Formula  System  Functional  Remark  Result
α-cristobalite SiO2(101) with 4.9 single silanols per nm²  band of the Si-O stretch of O bonded to Ru and Si (mixed with the motion of the slab's own bonds; one mode per cell) at the reacting site after the step O-H* + RuCp2 → O-Ru(C5H5)* + CpH, 1.6 nm² cell  DFT-PBEsol  not checked against measurements; the product may have lower forms  I_IR per cell (E ⊥ surface) 160 km/mol
Si(100)-(2×1), with one H on each dimer atom  band of the Si-H stretch of SiH bonded to three Si (3 modes per cell) at the reacting site after the step Si-H* + SiCl4 → Si-SiCl3* + HCl, 1.2 nm² cell  DFT-PBEsol  not checked against measurements; the product may have lower forms  I_IR per cell (E ⊥ surface) 19 km/mol
hydrogen-terminated germanium (100)-(2×1) with one hydrogen atom at each end of every dimer  band of the C-H stretch of CH3 bonded to N (the higher in wavenumber of 2 such; 2 modes per cell) at the reacting site after the step Ge-H* + SiMe3(NMe2) → Ge-NMe2* + SiHMe3, 1.3 nm² supercell  DFT-PBEsol  not checked against measurements; the product may have lower forms  I_IR per cell (E ⊥ surface) 25 km/mol
(0001)-oriented β-Si3N4 with 6.0 NH2 and 6.0 NH surface species per nm²  band of the antisymmetric N-H stretch of weakly hydrogen-bonded NH2 bonded to Si (4 modes per cell) at the reacting site before the step N-MoF5* + N2H4 → N-MoF4(NHNH2)* + HF (earlier: MoF6 binds at N-H and loses F as HF; one surface proton had also moved), 1.5 nm² supercell  r²SCAN+rVV10  not checked against measurements  I_IR per cell (E ⊥ surface) 13 km/mol
otherwise clean GaN(10-10)  band of the bend of NH bonded to three Ga (2 modes per cell) at the reacting site before the step H* + H* → H2(g) (at two bonded surface atoms (Ga-H and N-H)), 1.3 nm² supercell  r²SCAN+rVV10  not checked against measurements  I_IR per cell (E ⊥ surface) 6.2 km/mol
clean Si0.25Ge0.75(001)-2×1  band of the Si-H stretch of SiH3 bonded to Si (the lower in wavenumber of 2 such; one mode per cell) at the reacting site after the step Si2H6(g) → Si2H5* + H* (at the two atoms of one dimer (bare Si and bare Si)), 2.5 nm² cell  DFT-PBEsol  not checked against measurements; the product may have lower forms; rough, from few k-points  in-plane infrared intensity I_x + I_y per cell 1200 km/mol
hydroxylated (-111) surface of monoclinic ZrO2 with 4.5 bridging OH groups per nm²  band of the antisymmetric Mo-O stretch of O bonded to Mo and Zr (2 modes per cell) at the reacting site after the step O-H* + MoO2Cl2 → O-MoO2Cl* + HCl, 1.3 nm² supercell  r²SCAN+rVV10  not checked against measurements; the product may have lower forms  I_IR per cell (E ⊥ surface) 31 km/mol
AlN(10-10), with one NH2 on each top Al and one H on each top N  band of the bend of NH bonded to Al and Si (the higher in wavenumber of 2 such; one mode per cell) at the reacting site after the step N-H* + SiMe3(NMe2) → N-SiMe3* + HNMe2, 0.9 nm² cell  DFT-PBEsol  not checked against measurements; the product may have lower forms; rough, from few k-points  in-plane infrared intensity I_x + I_y per cell 2.7 km/mol
(2×1)-reconstructed Si0.5Ge0.5(100) surface with each dimer atom capped by a single H  band of the bend of GeH bonded to three Si (2 modes per cell) at the reacting site after the step Si-H* + MoO2Cl2 → Si-MoO2Cl* + HCl, 1.2 nm² supercell  DFT-PBEsol  not checked against measurements; one random arrangement of the alloy; the product may have lower forms  I_IR per cell (E ⊥ surface) 0.1 km/mol
hydroxylated α-Al2O3(0001) surface with 15.3 bridging OH groups per nm²  band of the bend of OH bonded to two Al (the 3rd highest in wavenumber of 3 such; one mode per cell) at the reacting site after the step O-H* + SiMe3(NMe2) → O-SiMe3* + HNMe2, 1.4 nm² supercell  DFT-PBEsol  not checked against measurements; the product may have lower forms; less sure, as it couples to atoms that were held  I_IR per cell (E ⊥ surface) 20 km/mol
clean (0001) surface of cobalt  band of the S-C stretch of CH2 bonded to C and S (mixed with the skeletal bend at CH2 bonded to C and S; one mode per cell) at the reacting site after the step EtSH → SEt* + H* (EtSH dissociates at a bond to H), 0.8 nm² supercell  r²SCAN+rVV10  not checked against measurements; the product may have lower forms  I_IR per cell (E ⊥ surface) 0.3 km/mol
HfO2(-111) (monoclinic, hydroxylated, terminal OH 2.3/nm², bridging OH 2.3/nm²)  band of the O-H stretch of hydrogen-bonded OH bonded to two Hf (one mode per cell) at the reacting site after the step O-H* + HfBr4 → O-HfBr3* + HBr, 1.3 nm² supercell  r²SCAN+rVV10  not checked against measurements; the product may have lower forms  I_IR per cell (E ⊥ surface) 25 km/mol
clean AlAs(110)  band of the As-H stretch of AsH bonded to Al and C (one mode per cell) at the reacting site after the step AsH2C(CH3)3(g) → AsHC(CH3)3* + H* (at two bonded surface atoms (bare Al and bare As)), 1.4 nm² cell  DFT-PBEsol  not checked against measurements; the product may have lower forms  I_IR per cell (E ⊥ surface) 2.1 km/mol